First-principles data

crystal	space group	case	method	remark	electron effective mass m* [m_e]
Au2SiO3	#9	-	DFT (PBEsol)	-	0.91
SbAt3	#148	ultrathin sheet, 3 layers	HSE06+D3(BJ)	-	0.23
BiNO4	#39	-	r²SCAN+D3(BJ)-ATM	-	0.88
InAlGaP3	Cm	-	DFT (PBEsol)	doubtful	0.23
Te2SeSO8	Cm	-	MS2	-	0.62
CdCa4O5	C2/m	-	r2SCAN meta-GGA	-	0.44
Ag3TeSe3F	R3m	-	DFT-LDA	-	0.34
SrCaZnN2	#107	-	AM05	-	0.35
Cs2I3BrF2	I4mm	-	r²SCAN+rVV10	-	0.41
K2TlPO4	#121	-	DFT (PBEsol)	-	0.94
Ga6Se5S	Cm	sheet, 1 layer	HISS	doubtful	0.44
ThSe2Cl2	C2/m	sheet, 2 layers	r²SCAN+D3(BJ)	-	1.52
Hg2AlGa3Se4Te4	C2	-	DFT (PBEsol)	-	0.12
HgP2	#8	-	MS-PBEl	doubtful	0.14
BaHfAsPO8	#8	-	r2SCAN meta-GGA	doubtful	1.60
zinc metatitanate	#36	-	DFT (PBEsol)	doubtful	2.08
CsBeCl3	C2/m	-	DFT (PBEsol)	-	0.40
TlGeF2Br	P21/m	-	r²SCAN+rVV10	doubtful	0.83
YSiTe3	#162	ultrathin sheet, 2 layers	optB88-vdW	-	0.37
ordered In0.6Al0.4P0.6Sb0.4	#8	-	r2SCAN meta-GGA	-	0.10
Rb2CaCl2I2	#139	-	OFR2	-	0.36
Ba2SiO2S2	#11	-	DFT-LDA	-	0.80
Nb2W2O11	#166	-	r²SCAN+D3(BJ)	-	0.71
PbAt2	#186	ultrathin sheet, 2 layers	rVV10	-	0.18
Sr2SbBr	I41/amd	-	DFT-LDA	doubtful	0.24
HfZr3S8	P2/m	sheet, 2 layers	rVV10	doubtful	0.53
Sn2GeBr6	#162	-	vdW-DF2	-	0.42
Cu4C4N4TeSeS2	Cm	-	r2SCAN meta-GGA	-	0.71
Sn3Sb6Te7Se5	#1	-	DFT-LDA	doubtful: the gap is so narrow that the bands may be inverted	0.17
La3BiIn4O12	#6	-	DFT (PBEsol)	-	1.17
MgBeZn2Te4	#156	-	r2SCAN meta-GGA	-	0.17
CsGaSe2	C2/c	-	DFT (PBEsol)	doubtful	0.62